Computed values

compound	case	method	remark	minimum principal static relative permittivity	second-largest principal static dielectric constant	largest principal static dielectric constant
perovskite compound SrHfO<sub>3</sub>	(001) film, biaxial ε<sub>∥</sub> = +1%, SG Pnma, pc axes a ≤ b, monodomain, 0 K, const. strain	r2SCAN+rVV10 with PBEsol's Born charges and ε∞	not checked against measurements	26.7	27.4	34.6